{"formula": "WMoRuO9", "sg": "P4mm", "case": "+1% (110) biaxial strain", "xc": "PBE", "calculated energy gap [eV]": 0.00}